Simulation summary

- Hf4ZnAlN2 (P-6m2), (11-20) surface, 8.0 Å film: AM05 calculated band gap 0.00 eV
- (100) AlNi5Pt6 surface (C2/m, no. 12), 6.5 Å thick: HSE12 calculated band gap 0.00 eV
- MnTl2Br6 (Fm-3m, no. 225): r²SCANh (remark: doubtful) calculated band gap 0.83 eV
- RhIr2Mg6 (P-3m1, no. 164): GGA-PBEsol calculated band gap 0.00 eV
- CaCl2, film with its surfaces parallel to the (101) planes, ~14 Å thick, outermost Cl replaced by Br: r²SCAN calculated band gap 5.09 eV
- Pt2PdSi2 (P4/mbm, no. 127): LDA calculated band gap 0.00 eV
- Pt2Ni (I4/mmm): GGA-PBEsol calculated band gap 0.00 eV
- Hf2SrBa3Se8 (Pm, no. 6): evGW@r²SCAN calculated band gap 3.52 eV
- Ag2TeI4 (I4/m, no. 87): HSE calculated band gap 2.38 eV
- La2CoPdC (P4/mmm): GGA-PBEsol calculated band gap 0.00 eV
- Ti2K2O5 (C2/m, no. 12): r²SCAN calculated band gap 3.80 eV
- (11-20) HgCaO2 surface (P6_3/mmc, no. 194), 3.6 Å thick: HISS calculated band gap 5.09 eV
- (100) IrF4 surface (Fdd2, no. 43), 7.0 Å thick: HISS calculated band gap 1.03 eV
- Ni3Nb, film with its surfaces parallel to the (0001) planes, ~13 Å thick, outermost Nb replaced by V: HSE calculated band gap 0.00 eV
- Ga2GeTe (I-42d, no. 122): HSE calculated band gap 0.95 eV
- ZrAu2Ga, (110) film, about 9 Å thick: HSE calculated band gap 0.00 eV